Calculated properties

Within LAK on r²SCAN+rVV10 geometries, 2H-MoTe2 (P63/mmc) substitutionally doped with vanadium to 4.1×10²⁰ cm⁻³ (3.12% of the molybdenum sites) (non-SOC calculation, bulk layered phase, ordered array of charge-neutral dopants, undoped lattice constants from r2SCAN+rVV10) (remark: the same calculation in HSE06 missed its lab check; the sampled k-points may miss some valleys) is found to have an optical effective mass (undoped host with as many holes in jellium) of 1.15 m_e and a unscreened plasma energy (undoped host with as many holes in jellium) of 0.698 eV. Within r2SCAN, InAlP2 (P-4m2) with Be on 12.5% of the In sites (1.4×10²¹ cm⁻³) (ordered alloy, periodic array of neutral dopants, at the undoped r2SCAN lattice, no spin-orbit coupling) (remark: the same calculation in HSE06 missed its lab check) is found to have an optical effective mass (undoped host with as many holes in rigid bands) of 0.694 m_e and a unscreened plasma energy (undoped host with as many holes in rigid bands) of 1.64 eV. Within LAK on r²SCAN geometries, Sb-substituted anatase TiO2 (I41/amd) ([Sb] = 1.8×10²¹ cm⁻³, 6.25% of Ti sites) (neutral dopants on a regular lattice, r2SCAN cell of the dopant-free crystal, SOC off) (remark: the same calculation in HSE06 missed its lab check) is found to have an optical effective mass (undoped host with as many electrons in rigid bands) of 1.14 m_e and a unscreened plasma energy (undoped host with as many electrons in rigid bands) of 1.49 eV. arsenic-doped Si3Ge (P-4m2) containing 1.9×10²⁰ cm⁻³ of substitutional As_Si (0.521% of that sublattice) (ordered alloy host, neutral dopants in a periodic supercell, site with 2 Si and 2 Ge neighbors, lattice fixed at undoped r2SCAN values, C2v site, without spin-orbit coupling) was studied in TASK on r²SCAN geometries (remark: the same calculation in HSE06 missed its lab check; another form is close in energy, and other methods may prefer it), where its optical effective mass (undoped host with as many electrons in rigid bands) equals 0.446 m_e and its unscreened plasma energy (undoped host with as many electrons in rigid bands) equals 0.763 eV. α-Ga2O3 (R-3c) with Nb on 3.12% of the Ga sites (1.3×10²¹ cm⁻³) (periodic array of neutral dopants, at the undoped r2SCAN lattice, no spin-orbit coupling) was studied in r2SCAN (remark: the same calculation in HSE06 missed its lab check; dopant states pin the Fermi level, so the carrier count is an estimate), where its optical effective mass (undoped host with as many electrons in rigid bands) equals 0.302 m_e and its unscreened plasma energy (undoped host with as many electrons in rigid bands) equals 0.843 eV. BAs (F-43m) with 6.25% of the B atoms replaced by Si (2.3×10²¹ cm⁻³) (neutral dopants on a regular lattice, r2SCAN cell of the dopant-free crystal, SOC off) was studied in TASK on r²SCAN geometries (remark: the same calculation in HSE06 missed its lab check), where its optical effective mass (undoped host with as many electrons in rigid bands) equals 0.388 m_e and its unscreened plasma energy (undoped host with as many electrons in rigid bands) equals 2.85 eV.